TiGa₂ (I4₁/amd)
functional: r²SCAN
average atomic basin volume of titanium from Bader analysis: 11.3 Å^3
average atomic basin volume of gallium from Bader analysis: 17.4 Å^3

LaSc2Zn (P4/mmm)
functional: r²SCAN
atomic volume: 24.4 Å^3/atom

MgAl₂Si₆O₁₆ (P1)
functional: r²SCAN
electric field gradient (EFG) Vzz at magnesium nuclei: 2.29 ×10²¹ V/m²
magnesium electric field gradient (EFG) asymmetry parameter: 0.91
magnitude of e²qQ/h at the Mg site: 11.0 MHz
highest nuclear quadrupole resonance frequency of magnesium: 2.96 MHz

Zn₂HfCl₈ (C2/m)
functional: r2SCAN+rVV10
atomic volume: 26.1 Å^3/atom

CsCuCl2 (R-3m)
functional: r2SCAN+rVV10 shifted to the HSE06 gap
long-wavelength refractive index: 1.49
high-frequency relative permittivity: 2.21
optical constant n at 589 nm: 1.50
Δn (long-wavelength limit): 0.068
optical anisotropy Δn (589 nm): 0.070
Abbe number (νd): 39

Ba₂Pt₃Zn₆ (P6̄2m)
functional: r²SCAN
shear modulus of elasticity: 21.9 GPa
Young's modulus: 58.6 GPa
ν: 0.34
crystal density: 9.01 g/cm3
hydrostatic bulk modulus: 58.0 GPa
AU: 0.26

C₂₆H₁₄Cl₂N₂O₄ (P1̄)
functional: r2SCAN+rVV10
electron effective mass m*: 1.70 m_e

BaPdPtAu3 (P-6m2)
functional: r²SCAN
L* (CIELAB colour): 76
CIELAB a*: 0.00
CIE b*: 1
colour coordinate C* (CIELAB): 1

CuFeF₆ (R3̄)
functional: r2SCAN+U
bulk modulus B0: 34 GPa

Li₂Pt(OH)₆ (P2₁/c)
functional: r²SCAN
r²SCAN energy gap without spin-orbit interaction: 3.07 eV

Sc₄Pt₂Zn₃ (P3̄m1)
functional: r²SCAN
bulk modulus B0: 100 GPa

ScInO₃ (P6₃/mmc)
functional: r²SCAN
ΔE(VB1–VB2): 0.03 eV